Task: estimate the DFT-r2SCAN result for the (100) rutile SnO2 surface (9.7 Å thin film).
Answer: mean nearest-neighbor separation 2.033 Å, film thickness measured between the outermost atomic centers 9.284 Å and minimum interatomic distance 2.004 Å

Task: estimate the DFT-PBEsol result for the (100) surface of Ni2GeSi [P21] (9.2 Å film).
Answer: mean nearest-neighbor separation 2.329 Å, film thickness measured between the outermost atomic centers 8.060 Å and minimum interatomic distance 2.243 Å

Task: estimate the DFT-PBEsol result for the (0001) surface of 4H-Cu [P63/mmc] (14.5 Å film).
Answer: mean nearest-neighbor separation 2.512 Å, film thickness measured between the outermost atomic centers 12.30 Å and minimum interatomic distance 2.506 Å

Q: What does DFT-PBEsol give for the (11-20) wurtzite MgTe surface (11.4 Å thin film)?
A: The mean nearest-neighbor separation is 2.748 Å, the film thickness measured between the outermost atomic centers is 9.487 Å and the minimum interatomic distance is 2.711 Å.

Q: What does DFT-PBEsol give for the (010) ordered Sn0.5Ge0.5O2 surface [Cmmm] (13.1 Å thin film)?
A: The mean nearest-neighbor separation is 1.932 Å, the film thickness measured between the outermost atomic centers is 12.46 Å and the minimum interatomic distance is 1.849 Å.

Task: estimate the DFT-PBEsol result for the (100) InAl2As3 surface [I-4m2] (6.2 Å thin film).
Answer: mean nearest-neighbor separation 2.493 Å, film thickness measured between the outermost atomic centers 4.737 Å and minimum interatomic distance 2.452 Å

Task: estimate the DFT-r2SCAN result for the (110) chalcopyrite AgInSe2 surface (10.9 Å thin film).
Answer: mean nearest-neighbor separation 2.576 Å, film thickness measured between the outermost atomic centers 9.742 Å and minimum interatomic distance 2.494 Å

Task: estimate the DFT-PBE result for the (11-20) TiTaSi2 surface [R-3m] (3.6 Å thin film).
Answer: mean nearest-neighbor separation 2.449 Å, film thickness measured between the outermost atomic centers 2.380 Å and minimum interatomic distance 2.446 Å